Simulation summary

According to r2SCAN ΔSCF on r2SCAN+rVV10 geometries, an F atom (bonded to H, and to Si of the surface) of intact adsorbed HF on pristine β-Si<sub>3</sub>N<sub>4</sub>(10-10) (surface coverage 0.76 nm⁻²) (remark: not checked against measurements; at best metastable, as a reacted form is lower; less sure, as electrons probably drifted into a level that the hole pulls down) has a F 1s binding energy shift relative to F bonded to H in gas-phase HF of 1.60 eV and a final-state effect on the F 1s core-electron binding energy shift from F bonded to H in gaseous HF of -2.62 eV.

At the r2SCAN ΔSCF on r2SCAN+rVV10 geometries level, an F atom (in F6Mo; bonded to Mo, and to Si of the surface) of reacted MoF6 (split into F5Mo (on Ge) and F (on Si)) on Si0.5Ge0.5(100), with OH on each dimer's Si and H on its Ge, on alternate sides of the row (coverage 0.82 per nm²) (remark: not checked against measurements; one random arrangement of the alloy; other products may be lower) shows a F 1s binding energy shift relative to F bonded to Mo in gas-phase MoF<sub>6</sub> of -2.58 eV, an initial-state contribution to the fluorine 1s chemical shift from fluorine bonded to molybdenum in MoF<sub>6</sub> vapour of -1.07 eV and a final-state effect on the F 1s core-electron binding energy shift from F bonded to Mo in gaseous MoF<sub>6</sub> of -1.51 eV.

According to PBEsol ΔSCF on r2SCAN geometries, a pair made of substitutional vanadium on the Si site and F in an interstitial position in 4H-SiC (P6<sub>3</sub>mc, #186) (4H polytype, charge +2, on the Si site with 4 C at 1.88 to 1.89 Å, atom: F with 1 C at 1.46 Å and 1 V at 1.88 Å, part of the defect) (remark: such values missed their lab check, which had only other elements) has a F 1s core-level binding energy shift relative to substitutional F on the C site in charge state +1 of -0.08 eV.

At the HSE06 ΔSCF on r2SCAN+rVV10 geometries level, an F atom (bonded to C; one of 6 alike) of intact adsorbed hexafluoroacetylacetone (enol) on clean GaN(10-10) (surface coverage 1.01 nm⁻²) (remark: not checked against measurements; at best metastable, as a reacted form is lower) shows a core-level F 1s binding-energy shift relative to F bonded to C in gaseous Hhfac, a mean over 6 such atoms of -1.73 eV.

At the PBEsol ΔSCF on r2SCAN+rVV10 geometries level, an F atom (bonded to C, and to Ti of the surface; one of 2 alike) of intact adsorbed CF2 on clean (001)-oriented C54 TiSi<sub>2</sub> surface (surface coverage 0.64 nm⁻²) (remark: not checked against measurements; the thin slab distorts; the surface is metastable, as it has a lower form; at best metastable, as a reacted form is lower) shows a ΔBE(F 1s) vs. F bonded to C in CF<sub>2</sub>(g) (adsorbate-free surface work function Φ added) of -5.56 eV.

At the HSE06 ΔSCF on r2SCAN+rVV10 geometries level, an F atom (bonded to C; one of 5 alike) of intact adsorbed hexafluoroacetylacetone (enol) on bare hexagonal La2O3(0001) (coverage 0.83 per nm²) (remark: not checked against measurements; a little less sure, as it converged slowly) shows a core-level F 1s binding-energy shift (relative to F bonded to C in gaseous Hhfac, a weighted mean over 6 such atoms) of -1.77 eV.

According to r2SCAN ΔSCF, F on O's site next to a vacancy of O in α-quartz GeO2 (P3121) (charge -1, atom: F with 2 Ge at 2.05 to 2.07 Å and 2 O at 2.65 to 2.66 Å, part of the defect) (remark: such values missed their lab check, which had only other elements) has a F 1s core-level binding energy shift relative to substitutional F on the O site in charge state +1 of -4.35 eV, an initial-state F 1s binding-energy shift with respect to the F_O defect with charge +1 of -3.96 eV and a final-state component of the F 1s CLS (vs. F_O with q = +1) of -0.39 eV.

According to PBEsol ΔSCF on r2SCAN+rVV10 geometries, an F atom (in F2N; bonded to N; one of 2 alike) of reacted NF3 (split into F2N (on As) and F (on Ga and In)) on clean In<sub>0.5</sub>Ga<sub>0.5</sub>As(110) (surface coverage 0.69 nm⁻²) (remark: not checked against measurements; the alloy is an ordered stand-in; other products may be lower; less sure, as electrons probably drifted into a level that the hole pulls down) has a F 1s binding energy shift relative to F bonded to N in gas-phase NF<sub>3</sub> of -4.32 eV.

According to r2SCAN ΔSCF on r2SCAN+rVV10 geometries, an F atom (bonded to 3 In of the surface) of reacted WF6 (split into F5W (on In and O) and F (on In)) on bare (111) slab of bixbyite-phase In<sub>2</sub>O<sub>3</sub> (surface coverage 0.56 nm⁻²) (remark: not checked against measurements; other products may be lower) has a F 1s binding energy shift relative to F bonded to W in gas-phase WF<sub>6</sub> of -3.76 eV, an initial-state contribution to the fluorine 1s chemical shift from fluorine bonded to tungsten in WF<sub>6</sub> vapour of -2.18 eV and a final-state effect on the F 1s core-electron binding energy shift from F bonded to W in gaseous WF<sub>6</sub> of -1.58 eV.

According to PBEsol ΔSCF on r2SCAN+rVV10 geometries, an F atom (bonded to C, and to Al of the surface) of intact adsorbed CH2F2 on bare (0001) surface of α-Al<sub>2</sub>O<sub>3</sub> (surface coverage 0.73 nm⁻²) (remark: not checked against measurements) has a F 1s binding energy shift relative to F bonded to C in gas-phase CH<sub>2</sub>F<sub>2</sub> of 0.09 eV.

According to r2SCAN ΔSCF on r2SCAN+rVV10 geometries, an F atom (bonded to 3 Mo of the surface; one of 4 alike) of reacted SF4 (split into S (on Mo) and 4 × F (on Mo)) on bare Mo(110) slab (surface coverage 0.89 nm⁻²) (remark: not checked against measurements; other products may be lower) has a ΔE<sub>B</sub>(F 1s) + Φ(adsorbate-free surface), relative to the average over 4 F bonded to S in gaseous SF<sub>4</sub> of -4.60 eV, an initial-state part of the F 1s shift (relative to F bonded to S in gaseous SF4, a mean over 4 such atoms, after adding the adsorbate-free surface's work function) of -0.90 eV and a final-state (screening) part of the F 1s shift (relative to F bonded to S in gaseous SF4, a mean over 4 such atoms, after adding the adsorbate-free surface's work function) of -3.70 eV.

According to all-electron r2SCAN ΔSCF on r2SCAN+rVV10 geometries, an F atom (bonded to C; one of 4 alike) of gaseous tetrafluoroethylene (C2F4) (isolated gas-phase molecule) has a F 1s binding energy shift relative to F bonded to H in gas-phase HF of 0.55 eV.

According to r2SCAN ΔSCF, a pair made of substitutional F on the O site and a missing La atom in rhombohedral LaAlO<sub>3</sub> (R-3c, #167) (charge -2, atom: F with 2 Al at 1.98 Å and 3 La at 2.70 to 2.93 Å, part of the defect) (remark: such values missed their lab check, which had only other elements) has a F 1s core-level binding energy shift relative to substitutional F on the O site in charge state +1 of -0.76 eV, an initial-state F 1s binding-energy shift with respect to the F_O defect with charge +1 of -0.87 eV and a final-state component of the F 1s CLS (vs. F_O with q = +1) of 0.11 eV.

At the PBEsol ΔSCF on r2SCAN+rVV10 geometries level, an F atom (in C5HF6O2; bonded to C; one of 6 alike) of reacted hexafluoroacetylacetone (enol) (split into C5HF6O2 (on Si) and H (on O)) on dehydrated amorphous SiO<sub>2</sub> surface exposing strained silicon atoms and bearing 1.4 free OH groups per square nanometer (surface coverage 0.69 nm⁻²) (remark: not checked against measurements; one small patch, and a learned potential made the glass; the surface is metastable, as it has a lower form; other products may be lower) shows a core-level F 1s binding-energy shift relative to F bonded to C in gaseous Hhfac, a mean over 6 such atoms of -0.72 eV.

According to r2SCAN ΔSCF on r2SCAN+rVV10 geometries, an F atom (in F3S; bonded to S; F-S 1.69 Å) of reacted SF4 (split into F3S (on Ru) and F (on Ru)) on bare Ru(0001) (coverage 0.99 per nm²) (remark: not checked against measurements; other products may be lower) has a ΔE<sub>B</sub>(F 1s) + Φ(adsorbate-free surface), relative to the average over 4 F bonded to S in gaseous SF<sub>4</sub> of -5.21 eV, an initial-state part of the F 1s shift (relative to F bonded to S in gaseous SF4, a mean over 4 such atoms, after adding the adsorbate-free surface's work function) of -1.71 eV and a final-state (screening) part of the F 1s shift (relative to F bonded to S in gaseous SF4, a mean over 4 such atoms, after adding the adsorbate-free surface's work function) of -3.50 eV.

At the RPBE ΔSCF on r2SCAN+rVV10 geometries level, an F atom (bonded to Hf; accepting an H bond from N; one of 4 alike) of intact adsorbed HfF4 on NH-terminated TiN(111) (1 ML of NH on the sites of the next N layer) (surface coverage 1.08 nm⁻²) (remark: not checked against measurements; an idealized termination) shows a ΔBE(F 1s) vs. F bonded to Hf in HfF<sub>4</sub>(g) (adsorbate-free surface work function Φ added) of -6.42 eV.

At the PBEsol ΔSCF on r2SCAN+rVV10 geometries level, an F atom (bonded to Hf of the surface) of intact adsorbed SF4 on hydroxyl-covered monoclinic HfO<sub>2</sub>(-111) with OH densities of 2.3 nm⁻² (terminal) and 2.3 nm⁻² (bridging) (surface coverage 0.76 nm⁻²) (remark: not checked against measurements; partly dissociated, with a bond stretched by over 18%; at best metastable, as a reacted form is lower) shows a F 1s XPS peak shift on the binding-energy scale (zero at F bonded to S in gas-phase SF<sub>4</sub>, with its heavy neighbor 1.66 Å away) of -3.35 eV.